| formula | method | active dopant concentration at the surface [10¹⁹ cm⁻³] |
|---|---|---|
| 60 nm of Si with 7.5×10²⁰ cm⁻³ P on 2×10¹⁸ cm⁻³ B, after 0.0018 s at 1250 °C with 0.4 times the interstitials | r²SCAN solubility by mass action in a pair-diffusion simulation | 30.7 |
| 30 nm Ge:P ([P] = 2×10²⁰ cm⁻³) on Ge:Ga ([Ga] = 1×10¹⁷ cm⁻³) after a 580 °C/10000 s anneal | r²SCAN solubilities by mass action, with pair-diffusion equations | 2.23 |
| Si wafer with 1×10¹⁸ atoms/cm³ In in the bulk and 1×10²¹ atoms/cm³ As initially in the top 20 nm after a 950 °C, 8 s drive-in at 3× the interstitial level | r²SCAN solubility by mass action in a pair-diffusion simulation | 7.79 |
| 30 nm Ge:Ga ([Ga] = 3.1×10²⁰ cm⁻³) on Ge:As ([As] = 3×10¹⁷ cm⁻³) after a 750 °C/0.19 s anneal | VASP (LDA) | 29.4 |
| Si:As (22 nm, 6×10²⁰ cm⁻³) on Si:B (3×10¹⁸ cm⁻³) annealed for 0.04 s at 1250 °C with 0.5× interstitials | r²SCAN solubility by mass action in a pair-diffusion simulation | 17.4 |